DFT results

harmonic transition-state theory on RPBE//rev-vdW-DF2 run on splitting of CH3OH* into CH3* and OH* on the (010) face of NiSi terminated by nickel and silicon (b the shortest axis, c the longest) finished: 200 °C forward rate constant, log10(k/s⁻¹) = 4.1, 300 °C forward rate constant, log10(k/s⁻¹) = 5.9, 400 °C forward rate constant, log10(k/s⁻¹) = 7.2, log10 of the reverse rate coefficient in s⁻¹ per surface site at 300 °C, for unit coverages of the reacting species = -9.8, log10 of the reactive sticking coefficient at 300 °C = -8.7
PBE0-D3(BJ)//ωB97X-D3(BJ) run on the gas-phase dissociative ionization e⁻ + TeCl(OMe) → TeCl + OCH3⁺ (rearranged) + 2 e⁻ (remark: not checked against measurements) finished: thermochemical threshold E_th(0 K) = 9.43 eV
a collision-limit estimate on PBE0-D3(BJ) run on gas-phase reaction Fe(C6H6)(cod) → Fe(C6H6) + cod, cod: 1,5-cyclooctadiene (remark: not checked against measurements; the functionals disagree widely) finished: upper limit of log10 k∞ (k∞ in s⁻¹) at 200 °C = -1.2, upper limit of log10 k∞ (k∞ in s⁻¹) at 300 °C = 2.7, upper limit of log10 k∞ (k∞ in s⁻¹) at 400 °C = 5.3
DD-r2SCAN run on hafnon (HfO4Si), silicon-on-hafnium antisite (SiHf), in its lowest form at each charge (remark: not checked against measurements) finished: relaxation volume of the defect with charge 0 = -9.4 Å³, rate of change of formation energy with (001) in-plane biaxial tensile strain at charge 0 = 381 meV/%, lowest slope of formation energy vs. tensile strain among defect orientations, uniaxial stress along [100], charge 0 = 160 meV/%, strain derivative of the defect formation energy for uniaxial stress along [100] (tensile strain positive), charge state 0, maximum over defect orientations = 200 meV/%
r2SCAN+rVV10 run on glassy SiO2, reaction Si-O + CH3OH → Si-OCH3 + H-O of one molecule with one Si-O bond, at one 1.61 Å bond picked as typical, with the attacked Si bonded to 4 O, and the leaving O to 2 Si at an angle of 158° to the bond, before the molecule comes (remark: a learned potential made the glass) finished: Bader charge on the attacked Si atom = 3.27 e, partial charge (Bader) on the leaving O = -1.64 e
r2SCAN+rVV10 on rev-vdW-DF2 geometries run on bare Co(0001), ordered monolayer of the sulfonic acid C18H38O3S (R-SO3H → RSO3* + ½ H2, R = octadecyl), 3.17 molecules per nm², 1 per cell (remark: not checked against measurements; uncertain by about 0.2 μB) finished: change in slab spin moment due to the molecular overlayer (ferromagnetic state) = 0.6 μB per molecule
rev-vdW-DF2 run on SiN* ⟶ N* + Si* dissociation on the Si-terminated (111) facet of CoSi2 (remark: this method missed its lab check; the surface itself rearranges) finished: forward activation barrier from the adsorbed reactant = 1.26 eV
B2GP-PLYP-D3(BJ)//ωB97X-D3(BJ) run on gas-phase dissociative ionization e⁻ + EtCOOH → CH2C(O)OH + CH3⁺ + 2 e⁻, parent molecule: propionic acid (remark: this method's mean absolute error is over its lab check's limit) finished: thermochemical threshold E_th(0 K) = 13.36 eV
a collision-limit estimate on r2SCAN-D4//PBE0-D3(BJ) run on gas-phase reaction Ru(OAc)3 → Ru(OAc)2 + OAc (remark: not checked against measurements) finished: upper limit of log10 k∞ (k∞ in s⁻¹) at 200 °C = -15.2, upper limit of log10 k∞ (k∞ in s⁻¹) at 300 °C = -9.1, upper limit of log10 k∞ (k∞ in s⁻¹) at 400 °C = -4.8
ωB97M-V/SMD//B3LYP-D4 run on aqueous cleavage of the Si-O bond of Si(OSi(OH)3)2F-OSi(OH)3 (a cluster model of SiO2) by water (helped by H3PO4), 3 further explicit waters, etchant at 1 mol/L, associative path (remark: this method missed its lab check; in ωB97M-V/SMD it lies below a neighboring minimum, so is no barrier from that side) finished: ΔG‡(TS1) vs. separated reactants (Si–O formation, 25 °C) = 52.4 kJ mol⁻¹, G(TS2) − G(separated reactants) for H transfer at 25 °C = 55.1 kJ mol⁻¹, Gibbs free energy of TS3 (H transfer) relative to the separated reactants at 25 °C = 54.6 kJ mol⁻¹
ωB97M-V//ωB97X-D3(BJ) run on reaction SiClBr(g) + e⁻ → SiBr(g) + Cl⁻(g) (remark: not checked against measurements) finished: thermochemical threshold E_th(0 K) = 0.90 eV
rev-vdW-DF2 run on Mo(N(CH3)2)4 adsorbed on Mo(110) precovered with 3.4 N(CH3)2 per nm², 1.75 nm² cell finished: net atoms-in-molecules (AIM) charge of the adsorbate = -0.95 e, ΔWF on adsorption = -0.18 eV, upper end of the adsorbate's harmonic vibrational spectrum = 3122 1/cm
r2SCAN ΔSCF run on non-crystalline Ga2O3, Ga atom (neighbours O at 1.86, 1.88, 2.04 and 2.16 Å; H at 1.64 Å; nearest metal Ga at 3.08 Å; 1.64 Å from the defect) at an O vacancy holding two H (charge +2; as one H on metal and a hydroxyl; the missing O was bonded to 3 Ga; nearest metals Ga at 1.8 Å, Ga at 1.8 Å, Ga at 2.6 Å, Ga at 3.1 Å and Ga at 3.5 Å) (remark: not checked against measurements; a learned potential made the glass; without the cell's charged background, about 0.2 eV higher per unit of positive charge) finished: Ga 2p core-level binding energy shift relative to the Ga average in the defect-free film = 0.61 eV
PBE0-D3(BJ)//ωB97X-D3(BJ) run on gas-phase dissociative ionization e⁻ + Ru(allyl)Cl(CO)3 → RuCl(CO)3⁺ + allyl + 2 e⁻ (remark: not checked against measurements) finished: thermochemical threshold E_th(0 K) = 10.51 eV
transition-state theory on ωB97M-V//r2SCAN+rVV10 run on a-Al2O3 with an OH site density of 7.2 sites/nm², reaction O-H* + HfCl4 → O-HfCl3* + HCl at a full inhibitor layer of butylphosphonic acid (bound by BuPO3H2 + OH* → PC4H10O3* + H2O; 5.4 per nm²), 1.11 nm² cell, gas at 10 Pa (remark: not checked against measurements; from a constrained structure, not a true saddle; one patch of a glass that a learned potential made; the reference layer relaxed to a lower form; the slab has a lower form; with estimated vibrations) finished: log10 k_fwd (k_fwd in s⁻¹, adsorbed reactant) at 250 °C = -48.5
r2SCAN+rVV10 run on pseudomorphic Os/Al(100), 3 monolayers finished: workfunction = 5.14 eV, d_min(first layer–Al_sub) = 2.60 angstrom, abs(m_s) per atom in the topmost layer, Hirshfeld partitioning = 0.65 Bohr magnetons, top-layer ε_d relative to E_F = -1.42 eV